Simulation summary

Calculations on tetragonal CuLa2LiO2S2 [P-4m2] ((100) in-plane biaxial strain of +0.8%) with TASK yield a calculated E_gap of 2.9 eV.

Calculations on rhombohedral Cd4ZnS2Se3 [R3m] with r2SCAN yield a ρ of 5.171 g cm⁻³, a mean distance to the closest neighbouring atom of 2.541 Å, a unit cell dimension a of 4.183 Å, a c-axis lattice parameter of 51.88 Å and an average Zn-site bond length (4 nearest neighbors) of 2.479 Å.

Calculations on tetragonal ordered MgSe0.5Te0.5 [P4/mmm] with WC yield a hole effective mass m_h* harmonically averaged over directions of 0.314 m0.

With PBEsol, we obtain for orthorhombic Al2B4N3P3 [C222] (uniaxial strain ∥ [100]: -1.5%) an average volume per atom of 10 Å³ per atom.